Computed values

Formula; Symmetry; Theory; Remark; ΔEf [eV/atom]
ScNbGa2; Pmm2; PBE; doubtful: it includes the strain energy of another functional's geometry; -0.24